Calculated properties

Within HSE06 on r²SCAN+rVV10 geometries, P42/nmc tetragonal Hf0.5Zr0.5O2:(Al,F), Al on 3.12% of cation sites, F on 1.56% of anion sites (stress-free, one quasi-random Zr16Hf15AlO63F cell) (remark: not checked against measurements) is found to have a calculated band gap (counting any defect levels) of 5.93 eV. Within r²SCAN+rVV10, the tetragonal (P42/nmc) phase of HfO2 doped with Y on 12.5% of cation sites, with 3.12% of the O sites vacant for charge compensation (clamped to the polar phase's (111) plane at +2% biaxial strain, in its own lowest orientation, one quasi-random Hf28Y4O62 cell) (remark: not checked against measurements; the tetragonal cell is distorted, and is tetragonal only on average) is found to have a calculated band gap (counting any defect levels) of 4.70 eV. Within HSE06 on r²SCAN+rVV10 geometries, perovskite-phase SrTiO3 ((110) film at -1% biaxial strain, space group Imm2) (remark: not checked against measurements) is found to have a calculated band gap of 3.48 eV. Ti-doped polar orthorhombic Hf0.5Zr0.5O2 (Pca2₁) with Ti on 6.25% of cation sites (clamped to the polar phase's (111) plane at +2% biaxial strain, in its own lowest orientation, one quasi-random Hf15Zr15Ti2O64 cell) was studied in HSE06 on r²SCAN+rVV10 geometries (remark: not checked against measurements), where its calculated band gap (counting any defect levels) equals 4.68 eV.